First-principles data

With r²SCAN, we obtain for MoPd5Pt2 in #55 a cell volume per atom of 15 A^3/atom.